When a neutral vacancy on the Zn sublattice (site 1 of 2) in 4H-ZnS (P63mc) (biaxially strained by +1.6% in the (0001) plane, supercell of 32 atoms, zinc-rich) is calculated with PET-OMat-S (machine-learned potential), the energy of formation is 3.90 eV.
When Ag2CO3(001) (P21/m) (t_film = 4.9 Å) is calculated with PET-OMat-S (machine-learned potential), the surface energy is 0.31 J/m2.